First-principles data

Q: What does ωB97M(2) with measured sublimation enthalpies give for the reaction Pt(CH3)3Cp(g) + CH3CH2I(g) + 2 H2(g) → Pt(s) + CpH(g) + C2H4(g) + 3 CH4(g) + HI(g) (remark: the same calculation in ωB97M-V missed its lab check)?
A: The ΔH_298K for the reaction is -2.25 eV.

Task: estimate the CCSD(T) with measured sublimation enthalpies and rev-vdW-DF2's formation energy of the solid result for the reaction MoCl5(g) + 11/2 SiHCl3(g) + H2(g) → MoSi2(s) + 7/2 SiCl4(g) + 15/2 HCl(g).
Answer: ΔH_298K for the reaction -0.82 eV

Task: estimate the ωB97M(2) with measured sublimation enthalpies result for the reaction MoO2I2(g) + 2 N2H4(g) → Mo(s) + 2 H2(g) + I2(g) + 2 N2(g) + 2 H2O(g) (remark: the same calculation in ωB97M-V missed its lab check).
Answer: ΔH_298K for the reaction -1.69 eV

Task: estimate the ωB97M-V with measured sublimation enthalpies and rev-vdW-DF2's formation energy of the solid result for the reaction 5 MoI4(g) + 3 SiCl4(g) + 6 H2(g) → Mo5Si3(s) + 10 I2(g) + 12 HCl(g) (remark: this method missed its lab check).
Answer: ΔH_298K for the reaction 6.21 eV

Q: What does ωB97M-V with measured sublimation enthalpies give for the reaction Ni(CH2CHCH2)Cp(g) + 3/2 CH3OH(g) → Ni(s) + 8/3 CH3CHCH2(g) + 3/2 CO(g) (remark: this method missed its lab check)?
A: The ΔH_298K for the reaction is -1.16 eV.

Q: What does ωB97M-V with measured sublimation enthalpies give for WF$_{6}$ (g) + 3 HCOOH (g) = W (s) + 3 CO$_{2}$ (g) + 6 HF (g) (remark: this method missed its lab check)?
A: The ΔH_298K for the reaction is 1.56 eV.

Task: estimate the ωB97M(2) with measured sublimation enthalpies and rev-vdW-DF2's formation energy of the solid result for the reaction 1/2 [RuF5]2(g) + 6 Al(CH3)3(g) → RuAl(s) + 5 Al(CH3)2F(g) + 8 CH3(g) (remark: the same calculation in ωB97M-V missed its lab check).
Answer: ΔH_298K for the reaction 1.06 eV

Task: estimate the ωB97M(2) with measured sublimation enthalpies result for the reaction Ru(cod)(CO)3(g) + 9/16 chd(g) → Ru(s) + 0.9062 cod(g) + 15/16 C6H6(g) + 3/2 CO2(g) (chd: 1,3-cyclohexadiene, cod: 1,5-cyclooctadiene) (remark: the same calculation in ωB97M-V missed its lab check).
Answer: ΔH_298K for the reaction -0.65 eV

Task: estimate the ωB97M-V with measured sublimation enthalpies and rev-vdW-DF2's formation energy of the solid result for the reaction Co(acac)2(g) + Si2H6(g) → CoSi2(s) + 6/5 CH2CCCCH2(g) + 4 CO(g) + 38/5 H2(g) (acac: acetylacetonate) (remark: this method missed its lab check).
Answer: ΔH_298K for the reaction 7.27 eV

Task: estimate the ωB97M(2) with measured sublimation enthalpies result for the reaction Co(iPr-amd)2(g) + CH3OH(g) → Co(s) + 2 HiPr-amd(g) + HCHO(g) (HiPr-amd: N,N'-diisopropylacetamidine, iPr-amd: N,N'-diisopropylacetamidinate) (remark: the same calculation in ωB97M-V missed its lab check).
Answer: ΔH_298K for the reaction 0.03 eV

Q: What does CCSD(T) with measured sublimation enthalpies and rev-vdW-DF2's formation energy of the solid give for the reaction 3/2 ScCp2Cl(g) + 11/2 SiH2I2(g) → ScSi(s) + 1/2 ScCl3(g) + 2 SiHI3(g) + 5/2 SiI2(g) + 15/2 C2H2(g) + 9/2 H2(g)?
A: The ΔH_298K for the reaction is 20.10 eV.